crystal, space group, case, theory, remark, result
antipolar Pbca ZrO₂ co-doped with 3.12% Nb on the cation sublattice and 1.56% N on the anion sublattice, -, "unstressed, disorder represented by a single Zr₃₁NbO₆₃N quasirandom cell", r²SCAN+rVV10, not checked against measurements, total energy relative to the ferroelectric orthorhombic phase (Pca21) -11.5 meV per formula unit
C, Fd-3m, "Mg on C's site, charge 0, spin 1, about C3v symmetry", DD-PBE0 on HSE06 geometries, -, total carbon spin population 1.88 electrons; total magnesium spin population 0.13 electrons
"InGaZnO₄ (amorphous, low density, 4.75 g/cm³)", -, "O atom (bonded to 2 Ga and 1 Zn at 1.84 to 2.04 Å), sample 2, generated by quenching, no defect introduced", r²SCAN with semicore states, such values missed their lab check; a learned potential made the glass, ¹⁷O QCC (C_Q) 5.42 MHz
a Si dangling bond (backed by two Si and one O) near the interface of SiO2 on Si(001), -, "1.2 Å into the Si from interface 1, total charge 0, reaction: Si-H → bare Si + H in a nearby bond", HISS + transition-state theory with a kT/h prefactor, one path at one site in one model; the same calculation in HSE06 missed its lab check, log10 of the ZPE-corrected forward rate constant in s⁻¹ at 125 °C -26.9; log10 of the ZPE-corrected forward rate constant in s⁻¹ at 400 °C -10.4; base-10 logarithm of the reverse rate constant (s⁻¹) including zero-point energy at 125 °C 6.0; base-10 logarithm of the reverse rate constant (s⁻¹) including zero-point energy at 400 °C 9.1
interstitial C at the asymmetric 53° grain boundary (12 -10 -2 3)/(-4 -6 10 13) in hcp Ru, -, "site no. 104 of 123 in order of increasing energy from a machine-learning potential, 0.77 solutes per nm²", RPBE, not checked against measurements, energy of segregation from the most favorable bulk Ru site (negative for exothermic segregation) 0.22 eV
gaseous CF2Cl2, -, name: dichlorodifluoromethane, binary-encounter-Bethe (BEB) theory on Hartree-Fock orbitals with an ωB97M-V threshold, not checked against measurements, "electron-impact ionization rate constant (Maxwellian EEDF, Te = 2 eV) 6.8e-17 m³/s; electron-impact ionization rate constant (Maxwellian EEDF, Te = 3 eV) 8.2e-16 m³/s; electron-impact ionization rate constant (Maxwellian EEDF, Te = 5 eV) 7.2e-15 m³/s; electron-impact ionization rate constant (Maxwellian EEDF, Te = 10 eV) 4.7e-14 m³/s"
gaseous SnMeBr3, -, name: tribromo(methyl)tin, ωB97M-V//ωB97X-D3(BJ), -, "E(cation, optimized) − E(cation, neutral geometry) -0.83 eV; energy change on structural relaxation of the anion after vertical electron attachment -1.33 eV"
a-InGaZnO (In:Ga:Zn = 4:1:1), -, "In atom (bonded to 6 O; 3.61 Å from the defect) at an O vacancy holding two H (charge +2; as one H on metal and a hydroxyl; the missing O was bonded to 4 In; nearest metals In at 2.1 Å, In at 2.2 Å, In at 2.3 Å, In at 2.7 Å and In at 3.6 Å)", HSE06 on r²SCAN geometries, "such values missed their lab check, which had only other elements; a learned potential made the glass; includes a lasting rearrangement of the glass", nuclear quadrupole interaction constant C_Q(¹¹⁵In) 190 MHz
"H/Si(001)-(2×1), H-covered everywhere but the reaction site", -, "reaction Cl* + H* → HCl(g) (recombinative desorption) at neighbouring atoms of two dimers in one row (Si-Cl and Ge-H), slab model with a 2.36 nm² lateral cell", RPBE//r²SCAN+rVV10, r2SCAN+rVV10 missed its lab check on barriers; a lower path may exist; a spin crossing wasn't calculated; no saddle was found, forward activation energy 2.40 eV
monoclinic hafnium dioxide, -, "complex of a substitutional N impurity at the O site and a substitutional N impurity at the O site (NO–NO), +3 charge state, spin-1/2, at O sites with 3 and 3 Hf neighbors at average distances of 2.08 and 2.08 Å respectively, near-C1 symmetry", DD-PBE0 on HSE06 geometries, -, total hafnium spin population 0.10 electrons; total nitrogen spin population 0.79 electrons; total oxygen spin population 0.11 electrons
gas-phase reaction Ti(NEtMe)(OMe)3 → Ti(OMe)3 + NEtMe, -, -, PBE0-D3(BJ), -, "length of the Ti-N bond to the dissociating ligand before dissociation 1.882 angstrom; sum of Wiberg-Mayer bond orders to the leaving ligand 1.00; relaxed bond stiffness (inverse compliance) of the bond being cleaved 330 N/m; q_Bader(leaving ligand) in the reactant -0.48 e; bond snapping energy (electronic, unrelaxed fragments) 350 kJ/mol"
surface reaction HCOOH* + Br* ⟶ HCOO* + HBr* on the Mo(321) slab, -, -, RPBE//rev-vdW-DF2, not checked against measurements, "energy change of the surface reaction, each species adsorbed on its own 1.29 eV"
SiO2 on Si0.5Ge0.5(001) strained to Si, -, Si atom (bonded to 4 O at 1.60 to 1.65 Å; 4.8 Å from the defect's centre; 3.0 Å into the amorphous SiO2 from the interface) at interstitial H (charge +1; 4.8 Å into the amorphous SiO2 from the interface) in a stack, HSE06 ΔSCF, atoms' shifts narrowly missed their lab check; one small model of the interface; the alloy is an ordered stand-in; the frozen core made Si's shifts 12% too large in test molecules; includes this model's interface dipole, Si 2p core-level shift relative to the mean binding energy inside defect-free Si₀.₅Ge₀.₅ 4.55 eV
P on the Al site at the coincidence interface between NiAl(110) and O-terminated α-quartz SiO₂(0001), -, "areal solute density 1/1.74 nm⁻², commensurate 15:8 surface cells, θ = 30°, ε(SiO₂) = 2.9%, 0.8%", DFT-r2SCAN, "not checked against measurements; an idealized interface, with no sites tried inside the SiO2; the partner has distorted; the conductor would break within itself first; the fracture surfaces are metastable; the bare oxygen-rich face may have a lower form", "bulk-to-free-surface segregation energy of a substitutional solute, bulk NiAl to NiAl fracture surface (negative ⇒ segregation favoured) -2.50 eV"
"substrate-free ZrO₂ film with a thickness of 6 cation layers, cut parallel to the (101) plane of the polar Pca21 crystal", -, "polar axis along c, 1×2 supercell, 1 O²⁻ transferred from the negative to the positive surface per 74 Å²", r²SCAN+rVV10, not checked against measurements, "vertical distance from cation layer 1 to cation layer 2, counted from the surface with positive bound charge 1.463 angstrom; vertical distance from cation layer 2 to cation layer 3, counted from the surface with positive bound charge 1.964 angstrom; vertical distance from cation layer 3 to cation layer 4, counted from the surface with positive bound charge 1.790 angstrom; vertical distance from cation layer 4 to cation layer 5, counted from the surface with positive bound charge 1.889 angstrom; vertical distance from cation layer 5 to cation layer 6, counted from the surface with positive bound charge 1.683 angstrom"
CH₃CH₂OH* → CH₃CH₂O* + H* on Co(0001), -, -, harmonic transition-state theory on r²SCAN+rVV10//rev-vdW-DF2, the same calculation in rev-vdW-DF2 missed its lab check on barriers, "log10 of the forward rate coefficient in s⁻¹ at 200 °C 8.4; log10 of the forward rate coefficient in s⁻¹ at 300 °C 9.2; log10 of the forward rate coefficient in s⁻¹ at 400 °C 9.7; log10 kb (s⁻¹ per site, unit coverages) at 300 °C -0.4; log10 of the reaction probability per gas-surface collision at 300 °C -0.7"
SrPdIn₂, #63, r2SCAN-optimized geometry with lattice parameters a < c < b, DFT-r2SCAN, -, "ballistic-limit conductance per cross-sectional area, current crossing the (001) plane 0.472 ×10¹⁵ S/m²; ballistic-limit conductance per cross-sectional area, current crossing the (100) plane 0.388 ×10¹⁵ S/m²; ballistic-limit conductance per cross-sectional area, current crossing the (010) plane 0.337 ×10¹⁵ S/m²; ballistic-limit conductance per cross-sectional area, current crossing the (110) plane 0.383 ×10¹⁵ S/m²; ballistic-limit conductance per cross-sectional area, current crossing the (101) plane 0.412 ×10¹⁵ S/m²; ballistic-limit conductance per cross-sectional area, current crossing the (011) plane 0.447 ×10¹⁵ S/m²"
"amorphous Si₄₆N₃₂C₂₆H₂₈ (SiCN:H, [H] = 21 at.%)", -, "reaction Si-N + NH3 → Si-NH2 + H-N of one molecule with one Si-N bond, at one 1.79 Å bond picked for a low transition state and for a low product, with the attacked Si bonded to 1 H and 3 N, and the leaving N to 3 Si at angles of 89° and 120° to the bond", PBE0-D3(BJ) on r²SCAN+rVV10 geometries, the glass is a bond-switching model; this glass's gap and easiest reactions may be those of defects; the molecule falls apart with next to no barrier, computed Γ-point band gap of the product supercell 3.30 eV
a-InGaZnO (In:Ga:Zn = 4:2:3), -, "Ga atom (bonded to 4 O; 2.83 Å from the defect) at interstitial H (charge -1; as H on metal; nearest metals Ga at 1.8 Å, In at 1.8 Å, Zn at 2.5 Å, In at 2.8 Å and Ga at 2.8 Å)", DFT-r2SCAN, such values missed their lab check; a learned potential made the glass; usually not the lowest form at this charge, gallium-71 quadrupolar coupling C_Q 14.5 MHz; asymmetry parameter of the nuclear quadrupole interaction 0.81
a-InZnO (In:Zn = 2:1), -, "O atom (bonded to 1 In and 3 Zn; 3.89 Å from the defect) at an O vacancy (charge +2; the missing O was bonded to 1 In and 3 Zn; nearest metals Zn at 2.0 Å, Zn at 2.0 Å, Zn at 2.3 Å, In at 2.7 Å and In at 3.3 Å)", DFT-r2SCAN, "not checked against measurements; a learned potential made the glass; without the cell's charged background, about 0.2 eV higher per unit of positive charge; with the core hole its sign may differ", initial-state O 1s binding energy relative to the average for oxygen in the defect-free film 0.06 eV; initial-state oxygen 1s core-electron binding energy minus that of the same atom without the defect -0.11 eV
Mo2C, Pbcn, "Co migration by the interstitial mechanism, axes a < c < b", DFT-r2SCAN, -, "QB(Co, TS) from Bader charge analysis -0.10 e; magnetic moment of Co at the transition state 0.0 μB; V_rel (saddle point) 11.9 Å^3; minimum Co-C distance at the transition state 1.98 angstrom; minimum Co-Mo distance at the transition state 2.15 angstrom"
Si₂N₂O on (001) silicon, -, "Si dangling bond (backed by three Si, a centre of the Pb family) near the interface, z = 0.9 Å into Si, with z = 0 at interface 1", DFT-HSE06, one site in one model; shallow levels aren't counted, stable charge state at the Si VBM 1 e; charge state of lowest formation energy at the Si conduction band minimum -1 e
5-layer stack of BN in Ab Bc Cb Ac Cb stacking, -, "sites labeled bottom to top, uppercase for anions and lowercase for cations", DFT (LDA), not checked against measurements, in-plane lattice constant held at the single-layer value 2.489 angstrom; potential step (top vacuum minus bottom vacuum) 151.5 mV; out-of-plane 2D polarization (positive upward) 1.341 pC/m
non-crystalline SiO₂ with 4.1 surface OH groups per square nanometer, -, "reaction CH3O3S* + H2O → MeSO3H + OH* at a full inhibitor layer of methanesulfonic acid (bound by MeSO3H + OH* → CH3SO3* + H2O; 3.4 per nm²), 1.45 nm² of surface per supercell", r²SCAN+rVV10, one patch of a glass that a learned potential made; the slab has a lower form, product-state length of the newly formed O–Si bond 1.61 angstrom